Computed values

| Compound | Symmetry | System | Functional | Remark | Calculated energy band gap [eV] | experiment |
|---|---|---|---|---|---|---|
| WTeMo2O12 | Cm, monoclinic | (001)-plane biaxial strain: -1.5%, cell clamped out of plane | optB88-vdW | - | 0.4 | - |
| WReSe4 | P21/m, monoclinic | - | r2SCAN | - | 0.0 | - |
| Cs5RbCl6 | P2/m, monoclinic | - | HSE06 | - | 6.3 | - |
| ordered Ge0.75Si0.25 | P-4m2, tetragonal | (100)-plane biaxial strain: -1% | r2SCAN | - | 0.5 | - |
| Sn3S5Se | P3m1, trigonal | (0001)-plane biaxial strain: -2.25%, cell clamped out of plane | PBE0@PBE | - | 2.0 | - |
| Ti4TeS3 | P-6m2 | +3% shear strain between [1-100] and [11-20] | r2SCAN | - | 0.0 | - |
| h-BN | P63/mmc | -2.4% uniaxial strain along [1-100] | HSE06@PBE | doubtful: the cells may differ in a second way, such as a distortion that only some of them made, so their differences needn't come from the stated change | 4.8 | unstrained BN (hexagonal, P63/mmc): band gap 6.4 eV (approximate) |
| BaPb2As2O8 | P1, triclinic | (010)-plane biaxial strain: +1% | PBE0@PBE | - | 5.4 | - |